DFT results

elementary step CH3O* + * → HCHO* + H* on Ir(100)
functional: harmonic transition-state theory on optB88-vdW//rev-vdW-DF2
remark: the same calculation in rev-vdW-DF2 missed its lab check on barriers
log10 of the forward rate coefficient in s⁻¹ at 200 °C: 7.1
log10 of the forward rate coefficient in s⁻¹ at 300 °C: 8.1
log10 of the forward rate coefficient in s⁻¹ at 400 °C: 8.8
log10 of the site-normalized backward rate constant in s⁻¹ at unit coverages, 300 °C: 5.1

decomposition of surface-bound CH3OH to surface-bound CH2OH and H on Mo(321) with 6.3 coadsorbed I atoms per nm², cell cross-section 1.11 nm^2
functional: harmonic transition-state theory on r²SCAN+rVV10//rev-vdW-DF2
remark: the same calculation in rev-vdW-DF2 missed its lab check on clean surfaces' barriers; the layer rearranges into a higher form than its reference, and a lower one may exist
log10 of the forward rate coefficient in s⁻¹ at 200 °C: 2.2
log10 of the forward rate coefficient in s⁻¹ at 300 °C: 4.0
log10 of the forward rate coefficient in s⁻¹ at 400 °C: 5.2
log10 of the site-normalized backward rate constant in s⁻¹ at unit coverages, 300 °C: 2.9
common logarithm of the reaction probability per surface collision from the gas phase at 300 °C, layer blocking not included: -5.4

reaction Rh(C2H4)2(acac)* + O* → Rh(CH3C(O)CHC(CH2)O)(C2H4)2* + OH* on Rh(111) precovered with 7.6 O per nm², 1.57 nm² cell, acac: acetylacetonate
functional: harmonic transition-state theory on optB88-vdW//rev-vdW-DF2
remark: the same calculation in rev-vdW-DF2 missed its lab check on clean surfaces' barriers; the layer has a lower arrangement that the search missed; the layer rearranges into a higher form than its reference, and a lower one may exist; the search may have missed a lower arrangement of the layer; may be too fast, as any rise to the separated fragments isn't counted
log10 of the forward rate constant in s⁻¹ at 200 °C, per site at unit coverages: -2.4
log10 of the forward rate constant in s⁻¹ at 300 °C, per site at unit coverages: 0.0
log10 of the forward rate constant in s⁻¹ at 400 °C, per site at unit coverages: 1.7

dissociation of adsorbed CH2C(CH2)NCHCHN into adsorbed CH2C(CH2)N and CHCHN on the Al-terminated NiAl(100) surface
functional: harmonic transition-state theory on r²SCAN+rVV10//rev-vdW-DF2
remark: the same calculation in rev-vdW-DF2 missed its lab check on barriers
log10 of the forward rate coefficient in s⁻¹ at 200 °C: -0.3
log10 of the forward rate coefficient in s⁻¹ at 300 °C: 2.1
log10 of the forward rate coefficient in s⁻¹ at 400 °C: 3.9
log10 of the site-normalized backward rate constant in s⁻¹ at unit coverages, 300 °C: -13.1

reaction Ru(cymene)(chd)* → Ru(cyclo[CH2CHCHCHCHCH])(cymene)* + H* on Ru(10-15) precovered with 5.9 CO per nm², 1.69 nm² cell, chd: 1,3-cyclohexadiene, cymene: p-cymene
functional: harmonic transition-state theory on optB88-vdW//rev-vdW-DF2
remark: the same calculation in rev-vdW-DF2 missed its lab check on clean surfaces' barriers; an adsorbate's ring lies on the surface, and has nearly left its metal; the barrier may be too high, as the path starts above the reactants' lowest state; may be too fast, as any rise to the separated fragments isn't counted
log10 of the forward rate coefficient in s⁻¹ at 200 °C: 7.0
log10 of the forward rate coefficient in s⁻¹ at 300 °C: 8.1
log10 of the forward rate coefficient in s⁻¹ at 400 °C: 8.9

scission of surface-bound Co(CH2CHCH)(CO)3 into surface-bound Co(CO)3 and CH2CHCH on the Co/Si termination of CoSi2(110)
functional: harmonic transition-state theory on RPBE//rev-vdW-DF2
remark: further bonds break past the saddle
log10 of the forward rate coefficient in s⁻¹ at 200 °C: 11.6
log10 of the forward rate coefficient in s⁻¹ at 300 °C: 12.0
log10 of the forward rate coefficient in s⁻¹ at 400 °C: 12.2
log10 of the site-normalized backward rate constant in s⁻¹ at unit coverages, 300 °C: -2.5